Computed values

When a surface Mo atom (bonded to 10 Mo, and to C and Al of the adsorbate; 0.2 Å above the adsorbate-free surface's top heavy atom) beside the adsorbed product of the step AlHMe2 → AlMe2* + H* on bare Mo(110) slab (coverage 0.89 per nm²) is calculated with r2SCAN ΔSCF on r2SCAN+rVV10 geometries (remark: its lab check passed, but had no case like this; the product may have lower forms), the Mo 3d5/2 core-level binding energy relative to E$_{F}$ (calibrated against one experimental peak) is 227.93 eV, the Mo 3d5/2 binding energy shift relative to the substrate peak is 0.03 eV, the Mo 3d5/2 initial-state shift vs. the substrate line is 0.17 eV and the final-state contribution to the Mo 3d5/2 core-level shift relative to the substrate peak is -0.14 eV.